Formula, Space group, Case, Method, Remark, Result
beta-Si3N4, P63/m, "Au on Si's site, charge -2, spin 1/2, about C1 symmetry, nucleus: Au with 4 N at 2.04 to 2.16 Å, part of the defect and with the most spin", PBEsol on HSE06 geometries, "transition-metal guests' couplings missed their lab check; the orbital term is left out, and may be large", isotropic hyperfine parameter a for ¹⁹⁷Au -16.0 MHz; ¹⁹⁷Au anisotropic hyperfine coupling b (A_∥ = a + 2b) 20.8 MHz
amorphous gallium zinc oxide with an atomic Ga:Zn ratio of 5:1, -, "O atom (bonded to 3 Ga; 2.55 Å from the defect) at interstitial H (charge -1; as H on metal; nearest metals Ga at 1.6 Å, Ga at 2.5 Å, Ga at 2.8 Å, Ga at 3.0 Å and Ga at 3.3 Å)", HSE06 on r2SCAN geometries, such values missed their lab check; a learned potential made the glass; usually not the lowest form at this charge, nuclear quadrupole coupling constant C_Q of ¹⁷O 5.07 MHz
"AlCl3 adsorbed on fluorinated hexagonal La2O3(0001), with 15.0 F per nm²", -, "coverage 0.83 per nm², intact", r2SCAN+rVV10, "not checked against measurements; one of several forms of this termination; counts from the monomer, though the vapour can be largely dimers; the surface is metastable, as it has a lower form; a bond of the surface opens", adsorbate binding energy E_b (more negative = stronger binding) -2.59 eV
trimethylsilylated α-cristobalite SiO2(101) with 2.4 OSiMe3 and 2.4 OH per nm², -, "etch step (*O)Si(CH3)3 + HCl(g) + H2O(g) → (*O)SiCl(CH3)2 + CH4(g) + H2O(g) (HCl replacing CH3, with H2O as the proton's relay), 1.63 nm² cell", RPBE//r2SCAN+rVV10, not checked against measurements, "coadsorption energy of the two molecules before reaction (negative = bound) -0.52 eV; E_rxn, isolated reactants to isolated products -1.21 eV; reaction energy before product desorption, relative to the separated reactants -0.86 eV; ΔE_des for both gaseous products -0.34 eV"
MoOF* on Mo(321), -, -, detailed balance with unit sticking on optB88-vdW//rev-vdW-DF2, the same calculation in rev-vdW-DF2 missed its lab check on binding energies, log10 of the desorption rate constant in s⁻¹ at 200 °C -47.9; log10 of the desorption rate constant in s⁻¹ at 300 °C -36.3; log10 of the desorption rate constant in s⁻¹ at 400 °C -28.2
"loss of one H atom from adsorbed C2H5 to the W(110) surface, leaving C2H4* and H*", -, -, harmonic transition-state theory on optB88-vdW//rev-vdW-DF2, the same calculation in rev-vdW-DF2 missed its lab check on barriers, "log10 of the forward rate coefficient in s⁻¹ at 200 °C 10.7; log10 of the forward rate coefficient in s⁻¹ at 300 °C 11.1; log10 of the forward rate coefficient in s⁻¹ at 400 °C 11.4; lg(k_rev/s⁻¹) at 300 °C, site-normalised, unit coverages 5.1"
"aqueous conversion of [As(C6H4O2)(OH)4]⁻ (octahedral, singlet, ligand bound by 2 phenolic O) to [AsO2(C6H5O2)(OH)]⁻ (tetrahedral, singlet, ligand bound by 1 phenolic O, protonated at phenolic O)", -, "balanced by liquid water; ligand, in any protonation state: catecholate", PBE0-D3(BJ)/SMD//B3LYP-D4 with no outer waters, not checked against measurements, standard Gibbs free energy change at 25 °C 8.3 kJ mol⁻¹
the gas-phase dissociative ionization e⁻ + TiCpF → TiCp + F⁺ + 2 e⁻, -, -, CCSD(T)//ωB97X-D3(BJ), not checked against measurements; a ground state's spin is unsure, thermochemical threshold E_th(0 K) 24.12 eV
"initially bare Cu(111), after adding 9.1 Cl per nm²", -, "one impact of a neutral 50 eV Ar atom, incident along the normal, aimed at a point 0.1 Å from the middle of the widest gap between the top atoms, on a line that passes 0.09 Å from Cu 0.5 Å below the top and 1.39 Å from Cu 2.5 Å below the top, slab at 0 K, depths below the host's highest atom, negative above it", r2SCAN molecular dynamics, "the pseudopotentials make the closest collision's repulsion too high; one trajectory, not a mean", distance between the projectile and the closest atom at time 31.4 fs 2.56 Å; distance between the projectile and the closest atom at time 45.6 fs 2.89 Å; distance between the projectile and the closest atom at time 59.4 fs 2.95 Å; distance between the projectile and the closest atom at time 72.6 fs 3.15 Å; distance between the projectile and the closest atom at time 85.7 fs 3.48 Å; distance between the projectile and the closest atom at time 98.6 fs 3.88 Å
Mo vacancy on Mo/Si-terminated A15 Mo3Si(100), -, "ideal cut, lowest-energy termination", r2SCAN meta-GGA, this method missed its lab check on pure metals' adatoms, "hopping barrier in the faster of two perpendicular in-plane directions 1.58 eV; activation energy of diffusion, formation plus migration (along the faster of two perpendicular surface axes, stoichiometric crystal at 300 °C) 2.43 eV; migration barrier E_m along the slower of two orthogonal in-plane axes 2.97 eV; activation energy of diffusion, formation plus migration (along the slower of two perpendicular surface axes, stoichiometric crystal at 300 °C) 3.83 eV"
the reaction CH3OH* → CH2OH* + H* on Rh(111) precovered with 6.0 Cl per nm², -, 1.01 nm² cell, RPBE//rev-vdW-DF2, -, forward activation barrier from the adsorbed reactant 1.02 eV; activation energy of the reverse reaction from the separately adsorbed products 0.58 eV; ΔE_TS relative to the clean surface (gas-phase reference for both) 0.16 eV
gas-phase dissociative ionization e⁻ + InH2(NMe2) → InH2 + NMe2⁺ + 2 e⁻, -, -, r2SCAN-D4//ωB97X-D3(BJ), "not checked against measurements; a ground state's spin is unsure; the ion is taken intact, though it has a lower isomer", thermochemical threshold E_th(0 K) 11.08 eV
MnP-type nickel monosilicide, -, "diffusion of the Sn_Ni-V_Ni complex, path: the lowest for long-range travel along one line", DFT (PBEsol), a rival form or path lies close; not checked against measurements, "lowest principal component of the activation elastic dipole tensor, transition state minus the orientation average of the ground state (positive if the crystal expands) -3.1 eV; intermediate principal value of the saddle-point elastic dipole tensor relative to the orientation-averaged ground state (positive = expansive) 4.0 eV; largest principal value of the saddle-point elastic dipole tensor relative to the orientationally averaged ground-state dipole tensor (positive for lattice expansion) 12.6 eV"
amorphous InGaZnO_x (In/Ga/Zn molar ratio 2/1/1), -, "O atom (bonded to 3 In and 1 Ga at 1.92 to 2.28 Å), defect-free, quenched sample 2", r2SCAN with semicore states, such values missed their lab check; a learned potential made the glass, nuclear quadrupole coupling constant C_Q of ¹⁷O -1.66 MHz
SiClF2(a) → SiF2(a) + Cl(a) on the Si-terminated (112) face of the tetragonal polymorph of WSi2, -, -, optB88-vdW//rev-vdW-DF2, not checked against measurements, "reaction energy E_rxn, non-interacting separate adsorbates -0.17 eV"
amorphous In-Zn oxide (In:Zn = 5:1), -, "O atom (bonded to 3 In and 1 Zn; 2.59 Å from the defect) at an O vacancy holding one H (charge +1; as H on metal; the missing O was bonded to 4 In and 1 Zn; nearest metals Zn at 1.9 Å, In at 2.4 Å, In at 2.6 Å, In at 2.8 Å and In at 2.8 Å)", r2SCAN meta-GGA, "not checked against measurements; a learned potential made the glass; without the cell's charged background, about 0.2 eV higher per unit of positive charge; with the core hole its sign may differ", initial-state chemical shift of the O 1s binding energy from its mean in the defect-free film 0.09 eV; initial-state ΔBE(O 1s) vs. the same atom without the defect 0.43 eV
amorphous In2O3, -, "O atom (bonded to 4 In at 2.15 to 2.17 Å), defect-free, quenched sample 4", HSE06 on r2SCAN geometries, such values missed their lab check; a learned potential made the glass, nuclear quadrupole coupling constant C_Q of ¹⁷O -2.09 MHz
gas-phase reaction CH3C(O)OH + cyclo[NHSiH2NHSiH2] → CH3C(O)OSiH2NHSiH2NH2, -, second reactant: a molecular model of a silazane ring of two Si; surface modeled: silicon nitride, r2SCAN-D4//ωB97X-D3(BJ), not checked against measurements; a structure keeps a stray imaginary mode, enthalpy of the singlet transition state relative to the separated reactants at 298 K -40.3 kJ mol⁻¹
N DB with two Si back bonds near the Si3N4/(001) Si interface, -, 0.1 Å into the amorphous Si3N4 from interface 2, HSE06 hybrid DFT, one site in one model; this method missed its lab check, U_eff (q = 0) 0.93 eV
gaseous Mo(C6H6)(CO)2⁺, -, "doublet, cation of: (benzene)dicarbonylmolybdenum", ωB97M-V//ωB97X-D3(BJ), -, E_el(quartet) − E_el(doublet) 0.30 eV
hydroxylated alpha-phase Al2O3 (0001) with 15.3 × 10¹⁴ bridging OH groups per cm², -, "surface O atom (bonded to 2 Al, and to Hf of the adsorbate; accepting an H bond from O; level with the adsorbate-free surface's top heavy atom) beside the adsorbed product of the step O-H* + Hf(NEt2)4 → O-Hf(NEt2)3* + HNEt2, coverage 0.73 per nm²", r2SCAN+rVV10, the product may have lower forms, smallest bond length d(O–Al) 1.80 Å; longest O–Al bond 1.90 Å; r(O_surf–Hf_ads) 2.05 Å; H···acceptor distance of the hydrogen bond accepted from O 2.18 Å
intermediate structure of antiparallel bilayer PtS2 halfway between its AbC-AcB and AbC-BaC states, -, "under a vertical pressure of 8 GPa, sites lettered from the bottom, anions in capitals", r2SCAN+rVV10, not checked against measurements, relative energy (enthalpy) vs. AbC AcB stacking 78.83 meV per unit cell; d_int (distance between the layers' facing atomic planes) 2.447 Å
Si27C18O45H54 supercell representing low-k OSG (SiCOH) with 2 terminal methyls per 3 Si, -, "reaction Si-CH3 + CH3OH → Si-OCH3 + CH4 of one molecule with one Si-CH3 bond, at one 1.83 Å bond picked for a low transition state, with the attacked Si bonded to 3 O and 1 C, and the leaving C to 3 H and 1 Si at angles of 111°, 111° and 111° to the bond", r2SCAN+rVV10, this method missed its lab check on reaction energies; the glass is a bond-switching model, "reaction energy E_rxn (w.r.t. the isolated molecule and bare glass, by-product outgassed, negative if downhill) -1.24 eV"
gas-phase reaction BF3(PH3) → BF3 + PH3, -, -, CCSD(T)//PBE0-D3(BJ), a ligand is only loosely held, DH_298 (bond dissociation enthalpy) 7.4 kJ mol⁻¹
gas-phase dissociative electron attachment e⁻ + AlMe(NH2) → AlMe + NH2⁻, -, -, B2GP-PLYP-D3(BJ)//ωB97X-D3(BJ), not checked against measurements, thermochemical threshold E_th(0 K) 2.36 eV
sublimation 1/2 Cu2(C5H10NSe2)4(s) → CuC10H20N2Se4(g) (C5H10NSe2 has SMILES CCN(CC)C(=[Se])[Se-]), -, "molecular crystal, space group P21/c, 2 formula units per primitive cell", r2SCAN+rVV10//rev-vdW-DF2, the same calculation in rev-vdW-DF2 missed its lab check on differences between like compounds, "electronic sublimation energy (no vibrational corrections) 177.6 kJ mol⁻¹; enthalpy of sublimation at 298 K, estimated as the static sublimation energy minus 2RT 172.7 kJ mol⁻¹"
Al2O3/Ge(001), -, O atom (bonded to 2 Ge at 1.91 Å and 1 Al at 1.91 Å; 0.5 Å into the amorphous Al2O3 from the interface) in a stack, PBEsol ΔSCF on HSE06 geometries, atoms' shifts narrowly missed their lab check; one small model of the interface, "O 1s core-electron binding energy shift (ΔCEBE), with the a-Al2O3 interior average set to zero 0.49 eV; initial-state contribution to the O 1s core-level shift relative to the mean line inside the amorphous Al2O3 1.94 eV; final-state contribution to the O 1s core-level shift relative to the mean line inside the amorphous Al2O3 -1.45 eV"
"interstitial O2 molecule in InGaZnO4 (amorphous, 270 K/ps cooling)", -, "at a site beside a void where it rests at charge 0 as a triplet O2 molecule, with O bonded to no metal, and O bonded to no metal, Fermi level at the conduction band minimum, against O2 gas", HSE06 (relaxed in HSE06), "a learned potential made the glass; not checked against measurements, and a related check on crystals missed; without dispersion; one site in one model; includes a lasting rearrangement of the glass", formation energy in charge state -1 0.22 eV
amorphous InGaZnO_x (In/Ga/Zn molar ratio 2/1/2), -, "In atom (with a share of the trapped electrons; neighbours O at 2.17, 2.24, 2.24 and 2.30 Å; nearest metal Zn at 2.71 Å; 3.9 Å from the defect) at interstitial H (charge -1; as a hydroxyl; nearest metals In at 2.6 Å, Zn at 2.7 Å, In at 2.7 Å, In at 2.7 Å and In at 2.8 Å)", r2SCAN ΔSCF, "not checked against measurements; a learned potential made the glass; it may ionize in a larger cell; metals trap two of the electrons, and in HSE06 such forms are almost never as stable as charge +1; includes a lasting rearrangement of the glass; without the cell's charged background, about 0.2 eV higher per unit of positive charge", In 3d binding energy relative to the average for indium in the defect-free film -0.85 eV
"Si-Ge bond breaking by H2O, with assistance from H3PO4, in the water-solvated Si(GeH3)(OH)2-GeH3 cluster model of SiGe", -, "3 further explicit waters, etchant at 1 mol/L, associative path", LC-ωPBE-D3(BJ)/SMD//B3LYP-D4, this method missed its lab check; the change with temperature is unreliable; ωB97M-V's barriers for Ge and SiGe are far above those from measured etch rates, log10(k_Eyring/s⁻¹) per bond at 80 °C with 1 mol/L etchant -3.4; log10(k_Eyring/s⁻¹) per bond at 160 °C with 1 mol/L etchant -2.5
metal-ferroelectric-metal stack of (001)-oriented P4mm PbTiO3 and Pt(001) electrodes at zero bias, -, "9 cation planes thick, ending in TiO2, fcc Pt strained to fit the film, abrupt single-domain model", r2SCAN+rVV10, "this method missed its lab check; the film is so thin that its interfaces distort its middle; a band edge is near the Fermi level in r2SCAN+rVV10, so carriers may spill into the film; includes any change in the interface's bonding", "n-type SBH difference between polarization states (away from minus toward the electrode) 0.62 eV; n-type Schottky barrier shift for P away from the electrode relative to P toward it, rescaled to a thick ferroelectric layer 0.80 eV; effective interfacial screening length 0.039 Å"
Ir_6 on single-layer WS2, -, unreacted with the surface, DFT (PBEsol), the same calculation in r2SCAN+rVV10 missed its lab check, energy of the heaped or upright form less the flat-lying form -0.85 eV